Crystal	System	Functional	Remark	Shortest F–Si interatomic distance involving the solute [Å]	Q<sub>Bader</sub>(F solute) [e]	Voronoi volume of the F solute [Å3]
interstitial F at the coincidence interface of tetragonal MoSi2(110) with O-terminated α-quartz SiO2(0001)	lowest-energy site, one solute atom per 1.59 nm², 9:7 surface unit cell match, twist angle 19°, SiO<sub>2</sub> strain 4.4% and 4%	r²SCAN	an idealized interface, with no sites tried inside the SiO2; the partner has distorted	1.64	-0.91	16.4